DFT results

- GaAl₃As₂P₂ (Pm): LAK (remark: doubtful) hole mass (harmonic mean over directions) 0.330 m_e
- rock-salt thallium chloride (Fm3̄m), -1% (110) biaxial strain: HSE06 lowest optical phonon at the zone centre (negative if imaginary) 62.38 cm⁻¹
- BaCo₂Si (P6₃/mmc), -2.4% (0001) biaxial strain: HSE12 calculated band gap 0.0 eV
- Ni5ZnAl2 (Cmmm): WC density of states within about 0.2 eV of the Fermi level 0.296 states/eV per atom